Computed values

amorphous Ga2O3, O atom (bonded to 3 Ga; 3.96 Å from the defect) at an O vacancy holding one H (charge +1; as H on metal; the missing O was bonded to 3 Ga; nearest metals Ga at 1.9 Å, Ga at 1.9 Å, Ga at 2.2 Å, Ga at 3.2 Å and Ga at 3.4 Å) by r²SCAN (remark: such values missed their lab check; a learned potential made the glass) → ¹⁷O NMR quadrupolar coupling parameter C_Q 5.56 MHz, η (EFG) 0.80
SiH3SiHSiH3 adsorbate on a tetragonal MoSi2(112) slab with Si termination and a pre-existing I adlayer of 5.6 atoms nm⁻², cell cross-section 1.24 nm^2 by rev-vdW-DF2 (remark: the surface itself rearranges; the layer rearranges into a higher form than its reference, and a lower one may exist; the search may have missed a lower arrangement of the layer) → net Bader charge of the adsorbate 0.05 e, adsorption-induced work function change -0.09 eV, highest harmonic vibrational frequency of the adsorbate 2170 1/cm
polar orthorhombic (Pca21) ZrO2 with Mg on 6.25% of the cation sites and Mo on 6.25% of the cation sites, stress-free, one quasi-random Zr28Mg2Mo2O64 cell by DFT-LDA → mean static k value at fixed strain 26.2, static dielectric constant along the long a axis at fixed strain 22.2, constant-strain static dielectric constant, b-axis component 28.0, static relative permittivity ε_r along the polar c-axis at constant strain 28.4
reaction cyclo[C(CH3)(SiI2)CHCHCHCH]* → cyclo[C(CH3)(SiI)CHCHCHCH]* + I* on Si-terminated ZrSi2(021) (axes c < a < b) by rev-vdW-DF2 (remark: this method missed its lab check; the saddle has no imaginary mode on a rigid slab; the barrier may be too low, as DFT didn't follow the whole path) → intrinsic activation energy of the surface step, from the adsorbed reactant 0.13 eV
α-cristobalite SiO2(101) with 4.9 single silanols per nm², band of the antisymmetric Si-O stretch of O bonded to two Si (one mode per cell) at the reacting site before the step O-SiMe3* + HfCl4 → O-HfCl3* + SiMe3Cl (earlier: SiMe3(NMe2) binds at O-H and loses NMe2 as HNMe2), 1.6 nm² cell by rev-vdW-DF2 (remark: such values missed their lab check in r2SCAN+rVV10) → harmonic wavenumber 1042 1/cm
otherwise H-passivated Si(001)-(2×1) surface, band of the umbrella of SiH3 bonded to Si (one mode per cell) at the reacting site after the step SiH3CH3(g) → SiH3* + CH3* (at the two atoms of one dimer (bare Si and bare Si)), supercell cross-section 2.4 nm² by rev-vdW-DF2 (remark: not checked against measurements; the product may have lower forms) → IR band intensity per simulation cell (electric field along the surface normal) 110 km/mol
BN (space group F-43m), interstitial Pt, in the growth that favours it most, with chemical potentials relative to the elements of 0 eV for Pt by r2SCAN with HSE06 band edges (remark: a lower state may be missing; the guest may have taken a host atom's site; not converged with the cell's size; not checked against measurements) → formation energy (charge +1, Fermi level at VBM) 16.53 eV, formation energy (charge 0, Fermi level at VBM) 19.44 eV, formation energy (charge -1, Fermi level at VBM) 23.27 eV, ΔH_f (E_F = E_VBM + E_g/2) 19.42 eV
reaction Ni(CH2CHCH2)(Cp)* → Ni(CH2CHCH)(Cp)* + H* on Ni-terminated δ-Ni2Si(100) (axes b < a < c) precovered with 7.6 H per nm², cell cross-section 1.05 nm^2 by optB88-vdW//rev-vdW-DF2 (remark: the same calculation in rev-vdW-DF2 missed its lab check on clean surfaces' barriers; the layer rearranges into a higher form than its reference, and a lower one may exist; an adsorbate's ring lies on the surface, and has nearly left its metal; the barrier may be too high, as the path starts above the reactants' lowest state) → intrinsic activation energy of the surface step, from the adsorbed reactant 1.07 eV
Si0.5Ge0.5(100) with coadsorbed OH (on every dimer Si) and H (on every dimer Ge) in an alternating-side pattern along the row, etch step (*Ge)2(*GeH)Si(OH) + HF(g) → (*Ge)(*GeH)SiF(OH) + *GeH (HF breaking the Si-Ge back bond), Si center, neighbors before reaction O (1.66 Å), Ge (2.38 Å), Ge (2.39 Å) and Ge (2.46 Å), scission of the 2.38 Å bond, 1.22 nm² cell by rev-vdW-DF2//r2SCAN+rVV10 (remark: r2SCAN+rVV10 missed its lab check on barriers; one random arrangement of the alloy) → forward barrier from the adsorbed state 1.64 eV, E(TS) − E(separated reactants) 0.98 eV, reverse activation energy 1.55 eV
4H-CSi, Al_C, 4H, h C site, q=+3, 2 unpaired electrons, Al off-site, akin to an interstitial beside a vacancy by HSE (remark: its small supercell probably lowers the symmetry; from a small supercell, whose images affect the defect strongly) → distance r(Al–C) to the 3 nearest C atoms adjacent to Al or to its site before relaxation 2.04 Å, Al–C stretching force constant for the 3 nearest C atoms among the neighbors of Al and of its initial site 5.7 eV/Å², distance r(Al–Si) to the 3 nearest Si atoms adjacent to Al or to its site before relaxation 2.25 Å, Al–Si stretching force constant for the 3 nearest Si atoms among the neighbors of Al and of its initial site 12.1 eV/Å², distance r(Al–Si) to the 4th nearest Si (counting atoms neighbouring Al or its site before relaxation) 3.56 Å, Al–Si stretching force constant for the 4th nearest Si among the neighbors of Al and of its initial site 0.6 eV/Å²
cubic O3Y2, Bi_Y, minimum-energy configuration at every charge state by HSE (remark: not checked against measurements) → Ω_rel for q = +2 with E_F at the valence-band maximum -2.5 Å³, relaxation volume ΔV_rel of the +2 charge state, Fermi energy at the conduction band edge 6.7 Å³, rate of change of the formation energy with equibiaxial tensile strain in (001), charge +2, Fermi level at the top of the valence band 24 meV/%, minimum ∂E_form/∂ε over orientations, uniaxial tension along [110] with lateral relaxation, charge state +2, Fermi level at E_v -1 meV/%, formation energy change per unit tensile strain under [110] uniaxial stress, highest value over orientations, q = +2, E_F at the valence band maximum 20 meV/%
In DB (neighbors: 2 P, 1 O) near the HfO2/InP(001) interface (In-terminated InP), bottom cation-terminated (001) InP/HfO2 interface #2, site 1.0 Å into InP by HSE (remark: one site in one model; one charge is only metastable; the carrier is trapped on other atoms nearby; this method failed its lab check on Si and SiC) → Fermi level position above the InP VBM where the stable charge state changes between +1 and 0 1.88 eV, Fermi level position above the InP VBM where the stable charge state changes between +1 and -1 1.80 eV, Fermi level position above the InP VBM where the stable charge state changes between 0 and -1 1.71 eV
ScBr3/Al3Sc(111) adsorption system (Al/Sc-terminated, precovered with 10.3 Sc atoms nm⁻²), cell cross-section 1.16 nm^2 by rev-vdW-DF2 (remark: this method missed its lab check on clean surfaces; an adsorbed state may be short-lived; it may split as it lands) → binding energy to the surface (negative if bound) -4.28 eV, adsorption energy relative to that on the clean surface (positive = destabilized) -1.07 eV
amorphous Ga-Zn mixed oxide with a molar Ga-to-Zn ratio of 1:2, O atom (bonded to 1 Ga and 2 Zn; 3.76 Å from the defect) at an O vacancy holding one H (charge +1; as H on metal; the missing O was bonded to 1 Ga and 2 Zn; nearest metals Ga at 1.7 Å, Zn at 1.9 Å, Zn at 3.3 Å, Zn at 3.3 Å and Ga at 3.3 Å) by r²SCAN (remark: such values missed their lab check; a learned potential made the glass) → ¹⁷O NMR quadrupolar coupling parameter C_Q 4.93 MHz, η (EFG) 0.89
a-WO3, reaction W-O + H2O → W-OH + H-O of one molecule with one W-O bond, one bond selected for low E_TS, r = 2.06 Å, CN(attacked W) = 6 O, CN(leaving O) = 2 W, θ(W–O–W) = 105° by r2SCAN on r2SCAN+rVV10 geometries (remark: the same calculation in r2SCAN+rVV10 missed its lab check on reaction energies; a learned potential made the glass; other bonds change too; its cells are open ones, with large voids; the search is unsure in glasses with a metal; the molecule falls apart with no barrier; includes a lasting rearrangement of the glass) → reaction energy relative to the gas-phase molecule and the pristine glass (negative = exothermic) -0.61 eV
the reaction SiH3I* → SiH3* + I* on Si-terminated Mo5Si3(110) by harmonic transition-state theory on r2SCAN+rVV10//rev-vdW-DF2 (remark: the same calculation in rev-vdW-DF2 missed its lab check on barriers; it probably has a faster way to split; only an estimate, as no saddle converged) → log₁₀ of the forward rate constant k_f (s⁻¹) at 200 °C 8.2, log₁₀ of the forward rate constant k_f (s⁻¹) at 300 °C 8.9, log₁₀ of the forward rate constant k_f (s⁻¹) at 400 °C 9.4, log₁₀(k_−1/s⁻¹), reverse step, per site with θ = 1 for each reacting adsorbate, T = 300 °C -1.4, log10 of the fraction of gas-phase collisions with the surface that lead to reaction at 300 °C 0.0
β-Si3N4(0001) precovered with 6.0 F/nm² and 6.0 NH/nm², with 1.3 N/nm² each then replaced by 3 F, reaction N(surface) + 3 HF(g) → 3 F(surface) + NH3(g), 1.50 nm^2 surface supercell by RPBE//r2SCAN+rVV10 (remark: not checked against measurements; a rebuilt layer, which a real surface needn't reach) → mean ΔE_rxn from zero up to this coverage -2.11 eV, average ΔE of reaction over the coverage range from 0.7 per nm² to the present coverage -2.11 eV
MgO, Re_Mg, q = -1, no scattering by free electrons or holes by PBEsol (partly with r2SCAN force constants) + T-matrix and Boltzmann transport (remark: the same calculation in r2SCAN missed its lab check on dopants that give free carriers; the defect's scattering is probably a little low) → lattice thermal conductivity (LTC) with 1 × 10^17 defects/cm^3 at T = 300 K 54.2 W/mK, lattice thermal conductivity κ_L (300 K, 1e18 defects/cm³) 53.6 W/mK, phonon thermal conductivity at 300 K and a defect density of 1 × 10¹⁹ cm⁻³ 49.0 W/mK, phononic thermal conductivity at 300 K with 1 × 10²⁰ defects per cubic centimeter 32.5 W/mK, lattice part of the thermal conductivity at 300 K with 1 × 10²¹ defects per cm³ 11.6 W/mK
CH3CH(CH3)OH* dissociation to CH3CH(CH3)O* + H* on N(CH3)2/Mo(110) with 4.5 N(CH3)2 species/nm², cell cross-section 1.12 nm^2 by harmonic transition-state theory on r2SCAN+rVV10//rev-vdW-DF2 (remark: the same calculation in rev-vdW-DF2 missed its lab check on clean surfaces' barriers; the layer rearranges into a higher form than its reference, and a lower one may exist; any barrier to entering the layer is left out; may be too fast, as any rise to the separated fragments isn't counted) → base-10 logarithm of the reaction probability per incident gas molecule at 300 °C, if not blocked by the layer -3.5
polar orthorhombic (Pca21) ZrO2 with Sc on 6.25% of the cation sites and H on 3.12% of the anion sites, stress-free, one quasi-random Zr30Sc2O62H2 cell, lowest unconstrained path found for polarization reversal in 32 formula units by HSE06 on r2SCAN+rVV10 geometries → theoretical electronic band gap (at the transition state) 5.50 eV
silicon nitride wet-etch step in which water, aided by H3PO4, cleaves the Si-N bond of the model cluster SiF3-NHSi(OH)3 in aqueous solution, 3 extra explicit H2O, [etchant] = 1 M, associative pathway by ωB97M-V/SMD//B3LYP-D4 (remark: this method missed its lab check) → electronic energy of the sixth intermediate relative to the separated reactants (adduct) -88.0 kJ/mol, electronic energy of the seventh transition state relative to the separated reactants (Si-N breaks) -73.5 kJ/mol, electronic energy change from the isolated reactants to the product complex -122.2 kJ/mol
clean monoclinic HfO2(001) surface, C atom (bonded to 3 H and Si; one of 3 alike) of intact adsorbed SiMe3(NMe2), coverage 0.95 × 10¹⁴ cm⁻² by HSE06 ΔSCF on r2SCAN+rVV10 geometries (remark: not checked against measurements; the surface is metastable, as it has a lower form; a bond of the surface opens) → C 1s binding energy shift vs. C bound to 3 H and Si in gas-phase DMATMS 0.03 eV
reaction Al(CH3)(Cp)* → Al(CH3)* + (Cp)* on Al/Cu-terminated θ-CuAl2(101) by r2SCAN+rVV10//rev-vdW-DF2 (remark: the same calculation in rev-vdW-DF2 missed its lab check) → intrinsic activation energy of the surface step, from the adsorbed reactant 0.25 eV
amorphous In-Zn mixed oxide with a molar In-to-Zn ratio of 1:2, Zn atom (neighbours O at 1.92, 1.95 and 1.99 Å; H at 1.63 Å; nearest metal Zn at 2.80 Å; 1.63 Å from the defect) at an O vacancy holding one H (charge -1; as H on metal; the missing O was bonded to 4 Zn; nearest metals Zn at 1.8 Å, Zn at 1.8 Å, Zn at 2.0 Å, Zn at 2.1 Å and Zn at 2.9 Å) by r²SCAN (remark: not checked against measurements; a learned potential made the glass; it may ionize in a larger cell; metals trap two of the electrons, and in HSE06 such forms are almost never as stable as charge +1; without the cell's charged background, about 0.2 eV higher per unit of positive charge; with the core hole its sign may differ) → Zn 1s binding energy shift without final-state effects, relative to the Zn average in the defect-free film 0.56 eV, initial-state ΔBE(Zn 1s) vs. the same atom without the defect 0.64 eV